Calculated properties

| Compound | Symmetry | Case | Theory | Remark | Result |
|---|---|---|---|---|---|
| α-quartz GeO₂ | No. 152 | F_O-F_O associate, charge +1, spin 1/2, about C1 symmetry, nucleus: Ge with 4 O at 1.73 to 1.74 Å, 3.39 Å from the atom with the most spin | DD-PBE0 on HSE06 geometries | this charge is never the stable one; the sign means little, as η is near 1 | e²qQ/h of ⁷³Ge 16.4 MHz |
| aqueous [Ga(C₃H₄N₂)₂(OH)(H₂O)₃]²⁺ ion | - | octahedral, singlet, ligand bound by 2 ring N, protonated at ring N ×2; ligand, in any protonation state: imidazole | ωB97M-V/SMD//B3LYP-D4 with no outer waters | - | IAO partial charge of Ga 1.26 e; mean intrinsic atomic orbital charge per imidazole ligand 0.34 e; average IAO charge per water ligand 0.21 e; IAO partial charge of the OH ligand -0.56 e; partial charge on the most positive H atom from intrinsic atomic orbital analysis 0.442 e |
| gas-phase formation of Ta(OH)₄F and HF from Ta(OH)₃F₂ and H₂O by protonolysis | - | - | collision-limit rate theory on PBE0-D3(BJ)//ωB97X-D3(BJ) | the same calculation in ωB97M-V missed its lab check on rates; no saddle was found, and the real rate may be far lower | common logarithm of an upper bound on the second-order rate coefficient in cm³ molecule⁻¹ s⁻¹ at 100 °C in the infinite-pressure limit -15.3; common logarithm of an upper bound on the second-order rate coefficient in cm³ molecule⁻¹ s⁻¹ at 200 °C in the infinite-pressure limit -14.2; common logarithm of an upper bound on the second-order rate coefficient in cm³ molecule⁻¹ s⁻¹ at 300 °C in the infinite-pressure limit -13.4; common logarithm of an upper bound on the second-order rate coefficient in cm³ molecule⁻¹ s⁻¹ at 400 °C in the infinite-pressure limit -12.8 |
| amorphous InGaZnO_x (In/Ga/Zn molar ratio 1/4/1) | - | O atom (bonded to 1 In and 3 Ga; 2.94 Å from the defect) at an O vacancy (charge 0; the missing O was bonded to 3 Ga and 1 Zn; nearest metals Ga at 1.4 Å, Ga at 1.8 Å, Ga at 2.4 Å, Zn at 2.5 Å and Ga at 3.7 Å) | HSE06 on r2SCAN geometries | such values missed their lab check; a learned potential made the glass | C_Q (e²qQ/h) of ¹⁷O 2.87 MHz |
| S/Si(100), coverage 13.5 S nm⁻², adsorbed on the clean p(2×2) buckled-dimer reconstruction | - | removal of one surface atom as Si(g), 1.18 nm² cell | HSE06//r2SCAN+rVV10 | not checked against measurements; a rebuilt layer, which a real surface needn't reach; an upper bound | removal energy at the easiest site found, with any ligands taken from the surface 7.52 eV |
| gaseous BMe2(NCO) | - | name: (isocyanato)dimethylborane | binary-encounter-Bethe (BEB) theory on G0W0 levels//ωB97X-D3(BJ) | not checked against measurements | 12 eV total electron ionisation (EI) cross-section 0.135 Å²; 15 eV total electron ionisation (EI) cross-section 0.981 Å²; 20 eV total electron ionisation (EI) cross-section 3.68 Å²; 30 eV total electron ionisation (EI) cross-section 7.91 Å²; 50 eV total electron ionisation (EI) cross-section 11.6 Å²; 70 eV total electron ionisation (EI) cross-section 12.6 Å² |
| the reactant complex of the gas-phase ligand exchange Ta(CH3)3Cl2 + GeH4 → TaH(CH3)3Cl + GeH3Cl | - | singlet | PW6B95-D3(BJ)//ωB97X-D3(BJ) | not checked against measurements | enthalpy relative to the separated reactants at 298 K -9.0 kJ/mol |
| initially clean Mo(110) with 14.3 F atoms added per nm² | - | recoil ejection of F from the surface, kick along the outward normal to the F atom, which has 2 F-Mo bonds to the surface and is outermost, 0.84 nm² cell at 0 K | RPBE on r2SCAN geometries | the same calculation in r2SCAN missed its lab check on differences between elements' cohesive energies | neutral F removal energy at frozen geometry 4.64 eV |
| reaction Co(iPr-dad)2* → Co(CH3CH(CH3)NCHCNCH(CH3)CH3)(iPr-dad)* + H* on Si-terminated CoSi2(111) precovered with 0.7 iPr-dad per nm² | - | 1.49 nm² cell, iPr-dad: 1,4-diisopropyl-1,4-diazabutadiene | harmonic transition-state theory on rev-vdW-DF2 | this method missed its lab check on clean surfaces' barriers; may be too fast, as any rise to the separated fragments isn't counted | log10 k_fwd (s⁻¹) at 200 °C 2.2; log10 k_fwd (s⁻¹) at 300 °C 3.7; log10 k_fwd (s⁻¹) at 400 °C 4.8 |
| monoclinic (P21/c) ZrO2 with Pr on 12.5% of the cation sites and compensating vacancies on 3.12% of the O sites | - | stress-free, one quasi-random Zr28Pr4O62 cell | LDA | not checked against measurements | average high-frequency dielectric constant ε_∞ 5.17 |
| dissociation of adsorbed CH₃C(CH)NH₂ into adsorbed CH₃C(C)NH₂ and H on Pt(111) | - | - | optB88-vdW//rev-vdW-DF2 | the same calculation in rev-vdW-DF2 missed its lab check | activation energy from the adsorbed reactant 0.53 eV |
| wurtzite GaN | P63mc | Ca on Ga's site next to a vacancy of N, in its lowest form at each charge | DD-r2SCAN | not checked against measurements | Ω_rel for q = +1 with E_F at the valence-band maximum 10.9 Å3; ΔV_rel (q = +1, E_F = E_C) 17.0 Å3; strain derivative of the defect formation energy, dE_f/dε, for biaxial tension in the (001) plane, q = +1, E_F at the VBM -275 meV/%; minimum ∂E_form/∂ε over orientations, uniaxial tension along [100] with lateral relaxation, charge state +1, Fermi level at E_v -100 meV/%; maximum strain derivative of the defect formation energy over orientations, uniaxial tension along [100], charge state +1, Fermi level at the VBM -79 meV/% |
| hydrogenated amorphous silicon carbonitride (a-SiCN:H, 21 at.% H, Si₄₆N₃₂C₂₆H₂₈ cell) | - | reaction Si-C + HCl → Si-Cl + H-C of one molecule with one Si-C bond, lowest found in a search over such bonds | PBE0-D3(BJ) on r2SCAN+rVV10 geometries | barely checked against measurements; the glass is a bond-switching model; this glass's gap and easiest reactions may be those of defects; probably about 0.2 eV too low, to judge by coupled cluster on molecules; the molecule may have easier ways to react | E(TS) − E(free molecule) − E(empty glass) 0.49 eV |
| ZrSi₂ | No. 63 | isolated 2.48 nm thick (010) slab, 16 atomic layers, both faces Si-terminated and cut 2.14 Å above the next Zr layer | PBEsol on rescaled r2SCAN geometries | this method missed its lab check on elements' work functions | Φ 5.30 eV |
| amorphous Ga-Zn oxide (Ga:Zn = 1:5) | - | O atom (bonded to 4 Zn; 2.52 Å from the defect) at an O vacancy (charge +2; the missing O was bonded to 1 Ga and 2 Zn; nearest metals Zn at 1.8 Å, Zn at 1.8 Å, Ga at 2.9 Å, Zn at 3.1 Å and Zn at 3.5 Å) | LAK on r2SCAN geometries | such values missed their lab check; a learned potential made the glass | C_Q (e²qQ/h) of ¹⁷O 3.64 MHz |
| bare Rh(111) | - | C atom (bonded to H, 2 C and Co; one of 3 alike) of intact adsorbed CoCp2, coverage 1.01 per nm² | r2SCAN+rVV10 | partly dissociated, with a bond stretched by over 18%; includes a rearrangement of the slab | C–H bond length 1.08 Å; lower end of the C–C bond-length range 1.42 Å; max. C-C bond distance 1.43 Å; C–Co bond length 2.00 Å; height h above the top non-H atom of the adsorbate-free slab 3.7 Å |